DFT results

When Hf₄InAlC₂ (No. 187) is calculated with PET-OMat-S (machine-learned potential), the formation energy from the elements is -0.7 eV/atom.

When Y₂Lu₅GaN₈ (No. 123) is calculated with r2SCAN, the bulk modulus B is 181 GPa.

When CrNbCSi (No. 160) (-1.6% (0001) biaxial strain) is calculated with PBEsol, the perpendicular strain ε_⊥ along the (0001) normal is 1.385 %.

We ran PBE on Pb₃HfTi₂O₉ (No. 99) and found that its atomic volume is 14 Å3/atom.

We ran PBE on Ag₃Pd₃Sb₂ (No. 119) (remark: doubtful: it includes the strain energy of another functional's geometry) and found that its formation energy from the elements is -0.1 eV/atom.

We ran PBEsol on Sc₃InAlN₅ (No. 8) and found that its bulk modulus B is 209 GPa.

When B₆N₅P (No. 155) (under an applied pressure of 4 GPa) is calculated with GFN1-xTB (tight binding), the atomic volume is 9 Å3/atom.

When RuCoSn₂ (No. 191) is calculated with MACE-MPA-0 (machine-learned potential), the atomic volume is 18 Å3/atom.

When GeSiO₄ (No. 65) (+0.8% (001) biaxial strain) is calculated with HSE06@PBE, the calculated band gap is 4.9 eV.

When LiInSe2 (Pna21) is calculated with WC (remark: doubtful: it includes the strain energy of another functional's geometry), the formation energy from the elements is -0.8 eV/atom.

When TiNbC₂ (No. 227) is calculated with PBEsol, the atomic volume is 10 Å3/atom.

We ran PET-OMat-S (machine-learned potential) on Ni₃Sb (No. 166) (remark: without LO-TO splitting) and found that its highest Γ-point phonon frequency is 222 cm-1.

When CuPt-ordered InGaAs2 (R3m) (-2% biaxial strain in the (0001) plane) is calculated with MACE-MPA-0 (machine-learned potential) (remark: without LO-TO splitting), the highest Γ-point phonon frequency is 244 cm-1.

We ran PBEsol on 3C-silicon carbide and found that its calculated minimum direct band gap is 4.443 eV. Experiment gives it a smallest direct gap of 6.0 eV (cubic, 300 K).

When 4Hb-TaSe2 (P63/mmc) (-3.6% biaxial strain in the (0001) plane) is calculated with PBE+D3(BJ), the perpendicular strain ε_⊥ along the (0001) normal is 1.467 %.

When Ti₄VCN₄ (No. 160) is calculated with MACE-MPA-0 (machine-learned potential), the atomic volume is 9 Å3/atom.

We ran optB86b-vdW on Cd5S2Se3 (I-4m2) and found that its formation energy from the elements is -0.6 eV/atom.

When Ga₄Sb₃Bi (No. 8) (ordering with Cm symmetry, 46% of pairs unlike) is calculated with vdW-DF2, the atomic volume is 35 Å3/atom.

When RhPt2Te6 (C2/m) is calculated with vdW-DF-C09, the atomic volume is 25 Å3/atom.

We ran Stillinger-Weber (force field) on Cd4S3Se (Pmm2) (remark: without LO-TO splitting) and found that its highest Γ-point phonon frequency is 375 cm-1.

When BaSrZr₂O₆ (No. 38) is calculated with revPBE, the electron effective mass m* is 0.54 m_e.

When HfTi₄N₅ (No. 87) (-0.8% strain applied along the [100] axis) is calculated with PBE, the calculated band gap is 0.0 eV.

We ran HSE06@PBE on CdZnS₂ (No. 156) and found that its calculated minimum direct band gap is 2.429 eV.

When TiWCo4 (Pmma) is calculated with PBEsol, the formation energy from the elements is -0.2 eV/atom.